Calculated properties

Crystal; Space group; Method; Result
C3H7Br2NO2Pb; P21/c, no. 14; r2SCAN+rVV10; "⟨V_Bader⟩(N) 12.6 Å³; ⟨V_Bader⟩(H) 4.7 Å³; ⟨V_Bader⟩(Pb) 23.5 Å³; ⟨V_Bader⟩(C) 7.3 Å³; ⟨V_Bader⟩(O) 15.7 Å³; ⟨V_Bader⟩(Br) 38.4 Å³"
CuNi2Hf; Pmmn, no. 59; DFT-r2SCAN; "⟨V_Bader⟩(Hf) 12.5 Å³; ⟨V_Bader⟩(Ni) 13.4 Å³; ⟨V_Bader⟩(Cu) 12.8 Å³"
BaSi2TeO8; C2/m, no. 12; DFT-r2SCAN; "⟨V_Bader⟩(Ba) 25.7 Å³; ⟨V_Bader⟩(Si) 2.9 Å³; ⟨V_Bader⟩(Te) 7.9 Å³; ⟨V_Bader⟩(O) 16.0 Å³"
Pt2HfScSr; I-4m2, no. 119; DFT-r2SCAN; "⟨V_Bader⟩(Sr) 19.6 Å³; ⟨V_Bader⟩(Sc) 11.8 Å³; ⟨V_Bader⟩(Hf) 17.1 Å³; ⟨V_Bader⟩(Pt) 34.1 Å³"
IrNb2Si2; C2/m, no. 12; DFT-r2SCAN; "⟨V_Bader⟩(Nb) 14.6 Å³; ⟨V_Bader⟩(Ir) 20.7 Å³; ⟨V_Bader⟩(Si) 13.3 Å³"
TiRb2TeSe2; Cmcm, no. 63; r2SCAN+rVV10; "⟨V_Bader⟩(Rb) 29.1 Å³; ⟨V_Bader⟩(Ti) 10.8 Å³; ⟨V_Bader⟩(Te) 56.5 Å³; ⟨V_Bader⟩(Se) 36.3 Å³"
NiCaIO6; P312, no. 149; DFT-r2SCAN; "⟨V_Bader⟩(Ca) 12.3 Å³; ⟨V_Bader⟩(Ni) 7.5 Å³; ⟨V_Bader⟩(I) 8.5 Å³; ⟨V_Bader⟩(O) 13.8 Å³"
MgHf3Pd12; P4/mmm; DFT-r2SCAN; "⟨V_Bader⟩(Mg) 5.6 Å³; ⟨V_Bader⟩(Hf) 12.4 Å³; ⟨V_Bader⟩(Pd) 17.3 Å³"